We ran r²SCAN ΔSCF on the Sb_Ga defect in CuAu-I ordered InGaAs₂ (In and Ga in alternate (001) planes (the real alloy is mostly random), charge +2, atom: As with 1 Ga at 2.53 Å, 1 Sb at 2.63 Å and 2 In at 2.67 Å, 2.6 Å from the defect) (remark: such values missed their lab check; one k-point can split like atoms by about 0.3 eV) and found that its initial-state part of the As 3d shift (relative to the perfect crystal) is 1.04 eV.